r²SCAN predicts that Ga4 Pd1 Pt1 Y2 in Amm2 has a plasma frequency of 4.29 eV, a rms Fermi velocity of 6.00 ×10⁵ m/s, a resistivity times mean free path of 16.8 ×10⁻¹⁶ Ω m², a lowest plasma frequency of 3.84 eV, a highest plasma frequency of 4.82 eV and a resistivity times mean free path along best axis of 13.0 ×10⁻¹⁶ Ω m².
r²SCAN gives Al8 Cu3 Y3 in Immm a plasma frequency of 3.34 eV, a rms Fermi velocity of 4.56 ×10⁵ m/s, a resistivity times mean free path of 21.7 ×10⁻¹⁶ Ω m², a lowest plasma frequency of 2.62 eV, a highest plasma frequency of 3.84 eV and a resistivity times mean free path along best axis of 16.3 ×10⁻¹⁶ Ω m².
r²SCAN gives Os3 Th7 in P6_3mc a plasma frequency of 1.93 eV, a rms Fermi velocity of 2.02 ×10⁵ m/s, a resistivity times mean free path of 28.8 ×10⁻¹⁶ Ω m², a lowest plasma frequency of 1.84 eV, a highest plasma frequency of 1.98 eV and a resistivity times mean free path along best axis of 27.6 ×10⁻¹⁶ Ω m².
r²SCAN gives B1 Be1 Nb1 Ta1 in Amm2 a plasma frequency of 4.85 eV, a rms Fermi velocity of 5.48 ×10⁵ m/s, a resistivity times mean free path of 12.1 ×10⁻¹⁶ Ω m², a lowest plasma frequency of 3.95 eV, a highest plasma frequency of 6.11 eV and a resistivity times mean free path along best axis of 7.73 ×10⁻¹⁶ Ω m².
r²SCAN gives MgCu2-type YNi2 a plasma frequency of 2.97 eV, a rms Fermi velocity of 3.71 ×10⁵ m/s and a resistivity times mean free path of 22.4 ×10⁻¹⁶ Ω m².
r2SCAN+U predicts that Ba2 Fe1 O6 Zn1 in Fm-3m has a plasma frequency of 1.80 eV, a rms Fermi velocity of 1.60 ×10⁵ m/s, a resistivity times mean free path of 26.2 ×10⁻¹⁶ Ω m² and a spin polarisation of current of -94 %.
r2SCAN+rVV10 predicts that Ba1 Ir1 Sr3 in P2_1 has a plasma frequency of 1.87 eV, a rms Fermi velocity of 3.18 ×10⁵ m/s, a resistivity times mean free path of 46.2 ×10⁻¹⁶ Ω m², a lowest plasma frequency of 1.62 eV, a highest plasma frequency of 2.13 eV and a resistivity times mean free path along best axis of 37.7 ×10⁻¹⁶ Ω m².
r²SCAN predicts that Cu4 Ga1 Ge3 La2 in P-4m2 has a plasma frequency of 4.78 eV, a rms Fermi velocity of 6.50 ×10⁵ m/s, a resistivity times mean free path of 14.6 ×10⁻¹⁶ Ω m², a lowest plasma frequency of 3.73 eV, a highest plasma frequency of 5.23 eV and a resistivity times mean free path along best axis of 12.4 ×10⁻¹⁶ Ω m².
r²SCAN predicts that Ga1 Ni5 Si1 in P4/mmm has a plasma frequency of 3.96 eV, a rms Fermi velocity of 3.12 ×10⁵ m/s, a resistivity times mean free path of 12.1 ×10⁻¹⁶ Ω m², a lowest plasma frequency of 3.72 eV, a highest plasma frequency of 4.41 eV and a resistivity times mean free path along best axis of 9.64 ×10⁻¹⁶ Ω m².
r2SCAN+rVV10 predicts that Ag1 Bi1 in P2_1/m has a plasma frequency of 7.26 eV, a rms Fermi velocity of 10.5 ×10⁵ m/s, a resistivity times mean free path of 10.1 ×10⁻¹⁶ Ω m², a lowest plasma frequency of 7.01 eV, a highest plasma frequency of 7.56 eV and a resistivity times mean free path along best axis of 9.56 ×10⁻¹⁶ Ω m².
r²SCAN gives Ag1 Cu2 Ge1 Se4 in I-42m a plasma frequency of 2.54 eV, a rms Fermi velocity of 2.75 ×10⁵ m/s, a resistivity times mean free path of 23.5 ×10⁻¹⁶ Ω m², a lowest plasma frequency of 2.45 eV, a highest plasma frequency of 2.58 eV and a resistivity times mean free path along best axis of 22.7 ×10⁻¹⁶ Ω m².
r²SCAN gives Ag1 Ca8 Ir2 in Cm a plasma frequency of 2.16 eV, a rms Fermi velocity of 3.28 ×10⁵ m/s, a resistivity times mean free path of 37.1 ×10⁻¹⁶ Ω m², a lowest plasma frequency of 1.98 eV, a highest plasma frequency of 2.46 eV and a resistivity times mean free path along best axis of 28.1 ×10⁻¹⁶ Ω m².